RPBE run on face-centered cubic magnesium metal, Mg_i (q = 0) center, supercell size: 27 atoms, reference: pure elements finished: formation enthalpy = 2.29 eV
r2SCAN run on monoclinic Al2 As2 Ga3 Sb3 (#8), Vac_Al (q = 0) center (next to 3 As and 1 Sb), supercell size: 30 atoms, reference: pure elements (remark: doubtful) finished: formation enthalpy = 3.64 eV
PET-MAD-S 1.6 (machine-learned potential) run on A15 V3Si (Pm-3n), neutral V vacancy, 32-atom cell, Si-rich finished: formation enthalpy = 1.82 eV
PBEsol run on trigonal C1 Ge7 (#164), Ge_i (q = 0) center, 48-atom simulation cell, Ge-rich chemical potentials finished: formation enthalpy = -0.70 eV
MACE-MPA-0 (machine-learned potential) run on M'-yttrium tantalate, Vac_Ta (q = 0) center, supercell size: 24 atoms, reference: pure elements finished: formation enthalpy = 17.19 eV
PBE+D3(BJ) run on orthorhombic Ge1 Hg2 O4 (#70), O_i (q = 0) center, supercell size: 28 atoms, reference: pure elements finished: formation enthalpy = 1.66 eV
PBE run on hexagonal La5 Sb3 (#193), Vac_La (q = 0) center (8-fold site), 32-atom simulation cell, Sb-rich chemical potentials finished: formation enthalpy = -0.28 eV
WC run on orthorhombic C1 N3 Nb4 (#42), Vac_N (q = 0) center (site 2 of 2), supercell size: 24 atoms, reference: pure elements (remark: doubtful: it includes the strain energy of another functional's geometry) finished: formation enthalpy = 4.70 eV
r2SCAN run on monoclinic N2 O1 Si1 Ti1 (#9), Vac_N (q = 0) center (next to 2 Si and 1 Ti), supercell size: 30 atoms, reference: pure elements (remark: doubtful: it includes the strain energy of another functional's geometry) finished: formation enthalpy = 4.64 eV
r2SCAN run on CuPt-ordered GaP0.5As0.5, P_Ga (q = 0) center (next to 1 As and 3 P), supercell size: 28 atoms, reference: pure elements (remark: doubtful: it includes the strain energy of another functional's geometry) finished: formation enthalpy = 2.97 eV
PBEsol run on LiRh2Si2 (P4/mbm), neutral Si vacancy, 30-atom cell, from the pure elements (remark: doubtful: it includes the strain energy of another functional's geometry) finished: formation enthalpy = 1.52 eV
PBE run on L12 PdAu3 (#221), C_i (q = 0) center, 32-atom simulation cell, Pd-rich chemical potentials finished: formation enthalpy = 2.79 eV
r2SCAN run on Al4GeSiS10 (Pmn21), neutral S interstitial, 32-atom cell, from the pure elements (remark: doubtful: it includes the strain energy of another functional's geometry) finished: formation enthalpy = 0.42 eV
optB88-vdW run on In2GaB3N3P3 (P31m), neutral P interstitial, 36-atom cell, from the pure elements (remark: doubtful: it includes the strain energy of another functional's geometry) finished: formation enthalpy = 4.37 eV
LDA run on Cd5Se2Te3 (Cm), neutral Se-on-Te antisite (site 2 of 3), 30-atom cell, from the pure elements (remark: doubtful: it includes the strain energy of another functional's geometry) finished: formation enthalpy = -0.38 eV
SevenNet-0+D3(BJ) (machine-learned potential) run on trigonal ordered ZrS1.5Se0.5 (#156), Vac_S (q = 0) center (site 2 of 3), supercell size: 24 atoms, reference: pure elements finished: formation enthalpy = 2.96 eV
SevenNet-l3i5 (machine-learned potential) run on tetragonal Li1 O4 Ti2 (#141), Li_Ti (q = 0) center, supercell size: 28 atoms, reference: pure elements finished: formation enthalpy = 0.68 eV
LDA run on trigonal As1 Ga3 P1 Sb1 (#156), Li_i (q = 0) center, supercell size: 24 atoms, reference: pure elements finished: formation enthalpy = 0.04 eV
PBEsol run on Ag3AsO4 (P-43n), neutral Xe interstitial, 32-atom cell, from the pure elements finished: formation enthalpy = 3.47 eV
PW91 run on monoclinic Hf1 O16 Si4 Ti1 Zr2 (#5), Vac_Si (q = 0) center (site 1 of 3), supercell size: 24 atoms, reference: pure elements (remark: doubtful: it includes the strain energy of another functional's geometry) finished: formation enthalpy = 12.47 eV
PBE run on Ge3N4 (P31c), neutral Li interstitial, 28-atom cell, Ge-rich finished: formation enthalpy = 0.18 eV
MACE-MPA-0 (machine-learned potential) run on alpha-NaFeO2-type sodium indate, O_i (q = 0) center, biaxially strained by +2.4% in the (0001) plane (ordered-cell indices), supercell of 28 atoms, chemical potentials of the pure elements finished: formation enthalpy = 0.97 eV
MACE-MPA-0 (machine-learned potential) run on monoclinic C4 Nb2 Ta1 Ti1 (#10), Vac_Ta (q = 0) center, supercell size: 32 atoms, reference: pure elements finished: formation enthalpy = 5.49 eV
LDA run on trigonal ordered In0.5Ga0.5As (#156), As_i (q = 0) center, supercell size: 36 atoms, reference: pure elements (remark: doubtful: it includes the strain energy of another functional's geometry) finished: formation enthalpy = 1.93 eV
r2SCAN+D3(BJ)-ATM run on trigonal Mo1 Nb1 W1 (#156), W_Nb (q = 0) center, supercell size: 27 atoms, reference: pure elements (remark: doubtful: it includes the strain energy of another functional's geometry) finished: formation enthalpy = 0.17 eV
PBE run on trigonal Al2 Co1 (#164), H_i (q = 0) center, 27-atom simulation cell, Co-rich chemical potentials finished: formation enthalpy = 0.05 eV
vdW-DF2 run on α-Sn (Fd-3m), neutral F interstitial, 32-atom cell, from the pure elements (remark: doubtful) finished: formation enthalpy = -2.84 eV
PBE run on monoclinic Hg2 S2 Se3 Zn3 (#8), Vac_Hg (q = 0) center (next to 1 S and 3 Se), supercell size: 30 atoms, reference: pure elements (remark: doubtful: it includes the strain energy of another functional's geometry) finished: formation enthalpy = 0.68 eV
optB86b-vdW run on rhombohedral ordered Cd0.75Mg0.25Se (#166), Mg_i (q = 0) center, supercell size: 32 atoms, reference: pure elements (remark: doubtful: it includes the strain energy of another functional's geometry) finished: formation enthalpy = -0.04 eV
PBE run on ScZnInO4 (R3m), neutral Cu interstitial, 28-atom cell, from the pure elements finished: formation enthalpy = 3.14 eV
RPBE run on tetragonal ordered AlP0.5As0.5 (#115), O_i (q = 0) center, supercell size: 32 atoms, reference: pure elements (remark: doubtful: it includes the strain energy of another functional's geometry) finished: formation enthalpy = -1.23 eV
LDA run on hexagonal Mo1 Nb1 S2 Se2 (#187), Vac_Mo (q = 0) center, supercell size: 24 atoms, reference: pure elements (remark: doubtful: it includes the strain energy of another functional's geometry) finished: formation enthalpy = 5.09 eV